| Crystal | Symmetry | Functional | Remark | Result |
|---|---|---|---|---|
| FeIr4Zn2Ge | P4/mmm | r2SCAN | - | states at the Fermi level per eV per atom of its element (Fe 3d) 0.16; states at the Fermi level per eV per atom of its element (Ir 5d) 0.22; states at the Fermi level per eV per atom of its element (Zn 3d) 0.008; states at the Fermi level per eV per atom of its element (Ge 4s) 0.014; states at the Fermi level per eV per atom of its element (Ge 4p) 0.066 |
| C13H16N4O3 | P-1, no. 2 | r2SCAN+rVV10 | - | electron density of states mass 6.0 m_e; effective density of conduction states at 300 K 3.7e+20 per cm³; distance to the next conduction band 0.18 eV; hole mass 27 m_e; hole density of states mass 12 m_e; effective density of valence states at 300 K 1e+21 per cm³ |
| PbCsAsO4 | P21/m, no. 11 | r2SCAN + spin-orbit coupling | - | valence spin splitting 0.00 meV; valence spin splitting coefficient α 0.00 eV Å; conduction spin splitting 0.00 meV; conduction spin splitting coefficient α 0.00 eV Å |
| TiPdMnSe4 | Cm, no. 8 | r2SCAN | - | states at the Fermi level per eV per atom of its element (Mn 3d) 0.24; states at the Fermi level per eV per atom of its element (Pd 4d) 0.84; states at the Fermi level per eV per atom of its element (Ti 3d) 0.62; states at the Fermi level per eV per atom of its element (Se 4p) 0.38 |
| NbIrSr2O6 | C2/m, no. 12 | r2SCAN | - | electron mass (normal to the bc plane) 0.32 m_e; electron mass (along c) 0.79 m_e; electron mass (along b) 0.81 m_e |
| Ca3Au4 | R-3 | r2SCAN | - | permittivity at 633 nm (ε1) -5.4; permittivity at 633 nm (ε2) 16 |
| SnAgSr | Pnma, no. 62 | r2SCAN | - | reflectance (450 nm) 51 %; reflectance (550 nm) 52 %; reflectance (633 nm) 43 %; reflectance (650 nm) 41 % |
| InMnRh2 | Fm-3m, no. 225 | r2SCAN | - | interband ε2 (3 eV) 13; interband ε2 (5 eV) 7.6 |
| LiTlHfF6 | P-31c | r2SCAN + spin-orbit coupling | - | r2SCAN gap with the coupling 5.61 eV |
| GaRu2YC | Cmcm, no. 63 | r2SCAN | - | bulk modulus 168 GPa |
| ZnCuF4 | I-4, no. 82 | HSE06 | - | sizes of the largest moments within atomic spheres (Cu) 0.80 μB |
| N2H8CrF5 | Pnma, no. 62 | r2SCAN+U+rVV10 | - | nearest neighbours (N–H) 1.02 Å; nearest neighbours (H–F) 1.73 Å; nearest neighbours (Cr–F) 1.89 Å |
| Hf3RhPd2Al3 | P-62m | r2SCAN | - | states at Fermi level with spin-orbit coupling 0.59 per eV per atom |
| Al4CuRhY2 | Amm2, no. 38 | r2SCAN | - | mean Bader basin volume (Y) 16.1 Å³; mean Bader basin volume (Rh) 33.4 Å³; mean Bader basin volume (Cu) 25.4 Å³; mean Bader basin volume (Al) 14.3 Å³ |
| Sm10S19 | P42/n, no. 86 | r2SCAN | - | mean Bader charge (Sm) 1.95 e; mean Bader charge (S) -1.02 e |
| SnIr8La3 | R3m, no. 160 | r2SCAN | - | mean interband ε2 from 800 to 2500 nm 59 |
| Ag4CaGe2 | Cmmm, no. 65 | r2SCAN | - | shear modulus 27.5 GPa; Young's modulus 73.9 GPa; Poisson ratio 0.34; density 7.49 g/cm³; hydrostatic bulk modulus 76.9 GPa; universal anisotropy index 0.67 |
| Sn4AgRh2 | R-3m, no. 166 | r2SCAN | - | permittivity at 633 nm (ε1) -2.9; permittivity at 633 nm (ε2) 14 |
| Sm3Pm5N8 | R-3m, no. 166 | HSE06 | 4f levels left out | calculated least direct gap 0.63 eV |
| C15H24Cl2FeN24O8 | R3, no. 146 | HSE06 | - | calculated least direct gap 4.27 eV; calculated band gap with spin-orbit coupling 4.25 eV |
| Gd2RuAl3 | P63/mmc | r2SCAN | - | nearest neighbours (Al–Al) 2.67 Å; nearest neighbours (Ru–Al) 2.69 Å; nearest neighbours (Gd–Al) 3.14 Å |
| tin(IV) sulfide | P63/mmc, no. 194 | r2SCAN+rVV10 | elastically unstable | elastic constant (C11) 122 GPa; elastic constant (C12) 29.9 GPa; elastic constant (C13) 2.4 GPa; elastic constant (C33) 22.7 GPa; elastic constant (C44) -4.3 GPa |
| Rh2MgSc2 | P4/mbm, no. 127 | r2SCAN | - | field gradient Vzz (Sc) 1.93 ×10²¹ V/m²; field gradient's asymmetry (Sc) 0.40; quadrupole coupling size (Sc) 10.3 MHz; highest NQR line (Sc) 2.17 MHz; field gradient Vzz (Mg) 2.32 ×10²¹ V/m²; field gradient's asymmetry (Mg) 0.00 |
| Ni4ZnCu3O12 | Im-3, no. 204 | r2SCAN+U | - | states at the Fermi level per eV per atom of its element (Cu 3d) 0.054; states at the Fermi level per eV per atom of its element (Zn 3d) 0.005; states at the Fermi level per eV per atom of its element (Ni 3d) 0.21; states at the Fermi level per eV per atom of its element (O 2p) 0.21 |